DFT results

Q: What does r²SCAN on r²SCAN+rVV10 geometries give for γ-InSe (R3m) doped with Br on 2% of the Se sites (3.4×10²⁰ cm⁻³) (bulk layered crystal, periodic array of neutral dopants, site beside 3 In (in its layer's upper half, along z), at the undoped r2SCAN+rVV10 lattice, site symmetry 3m) (remark: not checked against measurements; another form is close in energy, and other methods may prefer it)?
A: The spin-orbit-induced change in the band-filling energy E$_F$ − E$_c$ of the undoped host at equivalent rigid-band electron doping is -0.003 eV.

Q: What does DFT (r2SCAN) give for SiGe (space group F-43m) doped with 3.7×10²⁰ cm⁻³ Be occupying 1.56% of the Ge sublattice (ordered alloy, periodic array of neutral dopants, at the undoped r2SCAN lattice) (remark: not checked against measurements)?
A: The Δ(E$_{VBM}$ − E$_F$) on switching on spin-orbit coupling for the pristine host in the rigid-band approximation (RBA) at the same p-type carrier density is 0.055 eV.

Q: What does DFT (r2SCAN) give for InSb (space group F-43m) doped with 4.5×10²⁰ cm⁻³ Hg occupying 3.12% of the In sublattice (periodic array of neutral dopants, at the undoped r2SCAN+rVV10 lattice) (remark: not checked against measurements)?
A: The Δ(E$_{VBM}$ − E$_F$) on switching on spin-orbit coupling for the pristine host in the rigid-band approximation (RBA) at the same p-type carrier density is 0.161 eV.

Task: estimate the r²SCAN on r²SCAN+rVV10 geometries result for γ-InSe (R3m) doped with Si on 3.12% of the In sites (5.3×10²⁰ cm⁻³) (bulk layered crystal, periodic array of neutral dopants, site beside 3 Se and 1 In (in its layer's upper half, along z), at the undoped r2SCAN+rVV10 lattice, site symmetry 3m) (remark: not checked against measurements; another form is close in energy, and other methods may prefer it).
Answer: spin-orbit-induced change in the band-filling energy E$_F$ − E$_c$ of the undoped host at equivalent rigid-band electron doping -0.004 eV

Task: estimate the DFT (r2SCAN) result for tantalum-doped α-Ga$_2$O$_3$ (R-3c), 6.25% Ga-site substitution, 2.6×10²¹ cm⁻³ (periodic array of neutral dopants, at the undoped r2SCAN lattice) (remark: not checked against measurements; dopant states pin the Fermi level, so the carrier count is an estimate).
Answer: spin-orbit-induced change in the band-filling energy E$_F$ − E$_c$ of the undoped host at equivalent rigid-band electron doping 0.000 eV